A B$_{Si}$-Cr$_{i}$ pair in diamond cubic silicon [Fd$\bar{3}$m, #227] (charge +1, spin 2, about Cs symmetry, nucleus: Si with 1 B at 2.09 Å and 3 Si at 2.39 Å, 4.32 Å from the atom with the most spin) was studied in HSE06 (remark: the isotropic part lacks core polarization), where its isotropic ²⁹Si hyperfine coupling a equals -8.59 MHz and its axial ²⁹Si hyperfine coupling b (A∥ = a + 2b) equals -0.38 MHz.